DFT results

Task: estimate the HSE06 result for CsH2PO4 (space group P21/m).
Answer: computed band gap 7.28 eV

Q: What does r²SCAN give for rhombohedral Gd2MnFe3 (space group R-3m)?
A: The magnetic moment is 0.94 Bohr magnetons per atom.

Q: What does r2SCAN+rVV10 give for hexagonal NaSrP (space group P-62m)?
A: The formation energy from the elements is -1.00 eV/atom.

Q: What does r²SCAN give for U5P2S3 (space group R-3m) (remark: the magnetic order is undecided)?
A: The magnetic moment is 1.31 Bohr magnetons per atom.

Task: estimate the r²SCAN result for hexagonal LaNiPt4 (space group P6/mmm).
Answer: formation energy from the elements -0.76 eV/atom

Q: What does HSE06 give for orthorhombic CsLi2Bi (space group Pmmn)?
A: The computed smallest direct gap is 0.90 eV.

Task: estimate the r²SCAN result for NaScF4 (space group I41/a).
Answer: computed band gap 6.84 eV

Q: What does PBE give for tetragonal Ba2Nb5O9 (space group P4/mmm)?
A: The magnetic moment is 0.00 Bohr magnetons per atom.

Task: estimate the r2SCAN+U result for CsFePdF6 (space group Pmmm).
Answer: formation energy from the elements -2.29 eV/atom

Task: estimate the r²SCAN result for Hf2VN3 (space group C2/m).
Answer: site magnetic moment (max.) 1.82 μ_B, net magnetization 0.35 T, abs(P(EF)) 95 % and energy of the lowest non-ferromagnetic order relative to the ferromagnetic state 53 meV per magnetic atom

Task: estimate the r²SCAN result for hexagonal Sc3NiAl3B2 (space group P-62m).
Answer: ρ 3.86 g cm⁻³, energy relative to the most stable decomposition products 71 meV per atom, energy of cohesion 5.07 eV/atom and total density of states (TDOS) at EF 0.17 per eV per atom

Measurements on Cu2SnS3 (cubic, F-43m) find a density of 4.69 g/cm³ (X-ray density).
Task: estimate the r2SCAN+rVV10 result for monoclinic dicopper tin trisulfide (space group C2).
Answer: ρ 4.79 g cm⁻³, energy relative to the most stable decomposition products 39 meV per atom, energy of cohesion 3.90 eV/atom and total density of states (TDOS) at EF 0.02 per eV per atom